First-principles data

Ni2FeTi3(PO4)6 (R3)
functional: r2SCAN+U
elastic constant (C11): 240 GPa
elastic constant (C12): 113 GPa
elastic constant (C13): 90.8 GPa
elastic constant (C33): 194 GPa
elastic constant (C44): 51.0 GPa
elastic constant (C14): -0.6 GPa

C14H11KO4 (C2/c)
functional: r2SCAN+rVV10
elastic constant (C44): 2.8 GPa
elastic constant (C55): 10.4 GPa
elastic constant (C66): 2.5 GPa
elastic constant (C15): 8.4 GPa
elastic constant (C25): 1.3 GPa
elastic constant (C35): 2.5 GPa

Sc2Ni6Ga (C2/m)
functional: r2SCAN meta-GGA
elastic constant (C11): 244 GPa
elastic constant (C12): 118 GPa
elastic constant (C13): 98.6 GPa
elastic constant (C22): 236 GPa
elastic constant (C23): 138 GPa
elastic constant (C33): 216 GPa

FePdAl2 (P4/mmm)
functional: r2SCAN meta-GGA
elastic constant (C11): 252 GPa
elastic constant (C12): 101 GPa
elastic constant (C13): 99.8 GPa
elastic constant (C33): 225 GPa
elastic constant (C44): 109 GPa
elastic constant (C66): 126 GPa

HfTaW (Imma)
functional: r2SCAN meta-GGA
elastic constant (C11): 309 GPa
elastic constant (C12): 138 GPa
elastic constant (C13): 165 GPa
elastic constant (C22): 259 GPa
elastic constant (C23): 158 GPa
elastic constant (C33): 277 GPa

Mg8RhPd2 (Immm)
functional: r2SCAN meta-GGA
elastic constant (C11): 104 GPa
elastic constant (C12): 53.7 GPa
elastic constant (C13): 61.7 GPa
elastic constant (C22): 92.5 GPa
elastic constant (C23): 57.7 GPa
elastic constant (C33): 87.2 GPa

K2CoF6 (Fm-3m)
functional: r2SCAN+U
elastic constant (C11): 37.8 GPa
elastic constant (C12): 18.3 GPa
elastic constant (C44): 13.4 GPa

Mg2SnVO6 (P1)
functional: r2SCAN+U
elastic constant (C44): 99.2 GPa
elastic constant (C55): 90.9 GPa
elastic constant (C66): 98.5 GPa
elastic constant (C14): 3.7 GPa
elastic constant (C15): -12.8 GPa
elastic constant (C16): 10.1 GPa

Ti3Mo2Al (P4/mmm)
functional: r2SCAN meta-GGA
elastic constant (C11): 233 GPa
elastic constant (C12): 124 GPa
elastic constant (C13): 107 GPa
elastic constant (C33): 225 GPa
elastic constant (C44): 18.3 GPa
elastic constant (C66): 64.1 GPa

normal spinel magnesium orthostannate
functional: r2SCAN meta-GGA
elastic constant (C11): 214 GPa
elastic constant (C12): 130 GPa
elastic constant (C44): 106 GPa

orthorhombic perovskite praseodymium indate
functional: r2SCAN meta-GGA
elastic constant (C11): 264 GPa
elastic constant (C12): 126 GPa
elastic constant (C13): 132 GPa
elastic constant (C22): 215 GPa
elastic constant (C23): 115 GPa
elastic constant (C33): 249 GPa

Ba2AlNbO6 (barium aluminum niobate) (Fm-3m)
functional: r2SCAN meta-GGA
elastic constant (C11): 269 GPa
elastic constant (C12): 128 GPa
elastic constant (C44): 137 GPa

RhIrGe2 (Pmn2_1)
functional: r2SCAN meta-GGA
elastic constant (C11): 167 GPa
elastic constant (C12): 150 GPa
elastic constant (C13): 157 GPa
elastic constant (C22): 365 GPa
elastic constant (C23): 137 GPa
elastic constant (C33): 272 GPa

Zr5CuPb3 (P6_3/mcm)
functional: r2SCAN meta-GGA
elastic constant (C11): 208 GPa
elastic constant (C12): 76.7 GPa
elastic constant (C13): 55.6 GPa
elastic constant (C33): 197 GPa
elastic constant (C44): 61.8 GPa

LaYSbO2 (I4mm)
functional: r2SCAN meta-GGA
elastic constant (C11): 130 GPa
elastic constant (C12): 64.5 GPa
elastic constant (C13): 39.6 GPa
elastic constant (C33): 115 GPa
elastic constant (C44): 19.6 GPa
elastic constant (C66): 55.0 GPa

TaAsO4 (P-1)
functional: r2SCAN meta-GGA
elastic constant (C45): -1.7 GPa
elastic constant (C46): 2.6 GPa
elastic constant (C56): 1.2 GPa

InTeS (P2_1/c)
functional: r2SCAN+rVV10
elastic constant (C46): -0.2 GPa

Y4Ni3MnO12 (P-1)
functional: r2SCAN+U
elastic constant (C44): 114 GPa
elastic constant (C55): 86.7 GPa
elastic constant (C66): 99.1 GPa
elastic constant (C14): -2.4 GPa
elastic constant (C15): -0.3 GPa
elastic constant (C16): -1.0 GPa

C6H14N4S2 (P-1)
functional: r2SCAN+rVV10
elastic constant (C11): 18.6 GPa
elastic constant (C12): 9.4 GPa
elastic constant (C13): 9.3 GPa
elastic constant (C22): 20.0 GPa
elastic constant (C23): 9.9 GPa
elastic constant (C33): 24.8 GPa

InV(BF4)F2 (P1)
functional: r2SCAN+U+rVV10
elastic constant (C24): -0.2 GPa
elastic constant (C25): 0.4 GPa
elastic constant (C26): -5.8 GPa
elastic constant (C34): 1.5 GPa
elastic constant (C35): -1.5 GPa
elastic constant (C36): 0.8 GPa

BaZn4 (I4/mmm)
functional: r2SCAN meta-GGA
remark: elastically unstable
elastic constant (C11): 85.9 GPa
elastic constant (C12): 13.8 GPa
elastic constant (C13): 36.1 GPa
elastic constant (C33): 40.4 GPa
elastic constant (C44): 19.8 GPa
elastic constant (C66): -1.0 GPa

Sc5N4 (R-3m)
functional: r2SCAN meta-GGA
elastic constant (C11): 352 GPa
elastic constant (C12): 83.9 GPa
elastic constant (C13): 58.6 GPa
elastic constant (C33): 291 GPa
elastic constant (C14): -14.2 GPa

double perovskite Sr2GdNbO6
functional: r2SCAN meta-GGA
elastic constant (C46): 7.2 GPa

In2AlMoO6 (R3)
functional: r2SCAN+U
elastic constant (C11): 346 GPa
elastic constant (C12): 167 GPa
elastic constant (C13): 133 GPa
elastic constant (C33): 241 GPa
elastic constant (C44): 93.4 GPa
elastic constant (C14): -0.1 GPa

K2Bi(IO3)5 (Aem2)
functional: r2SCAN meta-GGA
elastic constant (C44): 18.9 GPa
elastic constant (C55): 9.6 GPa
elastic constant (C66): 24.6 GPa

Pt(NO3)2 (platinous nitrate) (P2_1/c)
functional: r2SCAN+rVV10
elastic constant (C11): 34.0 GPa
elastic constant (C12): 25.1 GPa
elastic constant (C13): 22.7 GPa
elastic constant (C22): 53.8 GPa
elastic constant (C23): 52.2 GPa
elastic constant (C33): 96.9 GPa

Ca2CuAuN (P4/mmm)
functional: r2SCAN meta-GGA
elastic constant (C11): 134 GPa
elastic constant (C12): 31.5 GPa
elastic constant (C13): 47.4 GPa
elastic constant (C33): 193 GPa
elastic constant (C44): 33.4 GPa
elastic constant (C66): 26.2 GPa

SrCeO3 (strontium cerium oxide) (Pnma)
functional: r2SCAN meta-GGA
elastic constant (C11): 208 GPa
elastic constant (C12): 79.2 GPa
elastic constant (C13): 95.7 GPa
elastic constant (C22): 191 GPa
elastic constant (C23): 83.2 GPa
elastic constant (C33): 193 GPa

Ca4Au3Si (Pmm2)
functional: r2SCAN meta-GGA
elastic constant (C44): 25.1 GPa
elastic constant (C55): 16.6 GPa
elastic constant (C66): 34.0 GPa

NbNi8RhAl2 (P4/mmm)
functional: r2SCAN meta-GGA
elastic constant (C11): 319 GPa
elastic constant (C12): 160 GPa
elastic constant (C13): 176 GPa
elastic constant (C33): 269 GPa
elastic constant (C44): 149 GPa
elastic constant (C66): 127 GPa

La4AgSe2S (P2/m)
functional: r2SCAN+rVV10
elastic constant (C46): 17.3 GPa

ZrF4 (C2/c)
functional: r2SCAN meta-GGA
elastic constant (C44): 100 GPa
elastic constant (C55): 81.7 GPa
elastic constant (C66): 85.3 GPa
elastic constant (C15): -30.4 GPa
elastic constant (C25): -7.4 GPa
elastic constant (C35): -24.4 GPa